DFT results

O-deficient site (V_O) with added S close to the a-SiO2/a-InGaZnO4 interface (a-SiO2 side of interface 1, d = 5.6 Å) was studied in TASK (remark: one site in one model; the same calculation in HSE06 missed its lab check), where its transition level above valence band of amorphous InGaZnO4 (+1/0) equals 1.42 eV. Within HISS, N_O near the a-Al2O3/a-InGaZnO4 interface (site in the amorphous Al2O3 film, 1.4 Å off interface 2, CN = 3 (Al)) (remark: one site in one model; the same calculation in HSE06 missed its lab check) is found to have a transition level above valence band of amorphous InGaZnO4 (0/-1) of 2.90 eV. Within HISS, oxygen interstitial close to the amorphous HfO2/amorphous InGaZnO4 interface (a-HfO2, 0.8 Å from interface 2, neighbours 1 Hf + 1 In + 1 O at q = 0, 3 Hf + 1 In at q = -2) (remark: one site in one model; a metastable level in HSE06; the same calculation in HSE06 missed its lab check) is found to have a transition level above valence band of amorphous InGaZnO4 (0/-1) of 3.04 eV.